MACE-MPA-0 (machine-learned potential) run on rhombohedral Al3CoNb2 in R-3m finished: lowest optical phonon at the zone centre (negative if imaginary) = 113.1 cm⁻¹
PET-OMat-S (machine-learned potential) run on tetragonal SnIn7Ba2 in P-4m2 finished: elastic constant C44 = 6.63 GPa, Poisson's ratio (Hill average) = 0.403, longitudinal speed of sound in a polycrystal = 2.627 km/s, transverse speed of sound in a polycrystal = 1.060 km/s, elastic Debye temperature = 113.0 K
GGA-PBEsol run on tetragonal Ga2Cd in I4/mmm (remark: doubtful) finished: density of states within about 0.2 eV of the Fermi level = 0.402 states/eV per atom, mean Fermi velocity = 12.15 10⁵ m/s
HSEsol run on TlGaTe2 in Ama2 finished: mean electron effective mass = 0.47 electron masses